{"formula": "clean W(110) surface", "case": "surface W atom (bonded to 10 W, and to C and O of the adsorbate; 0.1 Å above the adsorbate-free surface's top heavy atom) beside intact adsorbed acetone, coverage 0.88 per nm²", "xc": "PBEsol ΔSCF on r²SCAN+rVV10 geometries", "remark": "its lab check passed, but had no case like this", "W 4f7/2 binding energy (referenced to the Fermi level, calibrated to one measured line) [eV]": 31.32, "E_B(W 4f7/2) − E_B(substrate W 4f7/2) [eV]": -0.07}